Simulation summary

In₄N₃Cl₃ (space group Cm, #8) by GGA-PBEsol -> unit cell dimension a 14.39 Å, lattice constant b 3.782 Å, unit-cell edge length c 7.814 Å, ρ 4.900 g cm⁻³, average nearest-neighbor distance 2.214 Å, conventional unit cell angle β 104.5 degrees
MgSnCdZnO₄ (space group Pmmm, #47) by GGA-PBEsol (remark: doubtful: the cell and its end members may not have kept one structure) -> Mg₂CdZnO₄–Sn₂CdZnO₄ mixing energy (P4/mmm endmembers as reference) 58.03 meV atom⁻¹
Sb₂SSeI₂ (space group P2₁/m, #11) by r2SCAN+D3(BJ)+SOC -> theoretical max. energy gap near E_F 1.456 eV, theoretical HOMO-LUMO gap 1.456 eV
CuAlTe₂ (space group I-42d, #122) by HSE -> theoretical minimum direct energy gap 1.935 eV [experiment: band gap 2.06 eV (chalcopyrite, 300 K)]